Calculated properties

1. amorphous SiO2 with 4.1 OH per nm², O atom (in a molecule with no bond to the surface; bonded to H and C; donating an H bond to O) of intact adsorbed EtCOOH, coverage 0.69 per nm²: HSE06 ΔSCF on r2SCAN+rVV10 geometries (remark: its lab check passed, but had no case like this; one small patch, and a learned potential made the glass; the surface is metastable, as it has a lower form) O 1s BE (vs. E_vac of the adsorbate-free surface, one-point calibration to experiment) 539.20 eV, O 1s CLS relative to the substrate component 1.04 eV